Calculated properties

monoclinic zirconium dioxide [P21/c], Sc-N pair (Sc_{Zr}–N_{O}), charge -1, spin 1/2, on the O site with 4 Zr at a mean 2.21 Å, about C1 symmetry, nucleus: Sc with 6 O at 2.03 to 2.26 Å and 1 N at 2.56 Å, part of the defect, 2.56 Å from the atom with the most spin by HSE06 (remark: transition-metal guests' couplings missed their lab check; this charge is never the stable one) → A(⁴⁵Sc) principal value of smallest magnitude -6.86 MHz, ⁴⁵Sc A-tensor principal component of intermediate magnitude -7.12 MHz, principal ⁴⁵Sc hyperfine coupling constant (largest in magnitude) 9.52 MHz, core contribution to the ⁴⁵Sc Fermi contact term -1.93 MHz
wurtzite gallium nitride [P63mc], Sc-Ca pair (Sc_{Ga}–Ca_{Ga}), charge 0, spin 1/2, about C1 symmetry, nucleus: Sc with 4 N at 2.01 to 2.08 Å, part of the defect, 4.9 Å from the atom with the most spin by HSE06 (remark: transition-metal guests' couplings missed their lab check) → A(⁴⁵Sc) principal value of smallest magnitude -0.08 MHz, ⁴⁵Sc A-tensor principal component of intermediate magnitude 0.20 MHz, principal ⁴⁵Sc hyperfine coupling constant (largest in magnitude) -0.28 MHz, core contribution to the ⁴⁵Sc Fermi contact term -0.01 MHz
4H-silicon carbide [P63mc], vanadium dopant on a Si site next to a Sc dopant on a Si site, 4H polytype, charge +1, spin 1/2, on the quasi-cubic site of Si and the quasi-cubic site of Si, about C1 symmetry, nucleus: Sc with 5 C at 2.08 to 2.94 Å, part of the defect, 2.17 Å from the atom with the most spin by HSE06 (remark: transition-metal guests' couplings missed their lab check) → A(⁴⁵Sc) principal value of smallest magnitude 43.4 MHz, ⁴⁵Sc A-tensor principal component of intermediate magnitude 46.0 MHz, principal ⁴⁵Sc hyperfine coupling constant (largest in magnitude) 134 MHz, core contribution to the ⁴⁵Sc Fermi contact term -14.7 MHz